Computed values

hexagonal hafnium(II) chloride (space group P63/mmc)
functional: HSE06+D3
theoretical band gap: 1.3 eV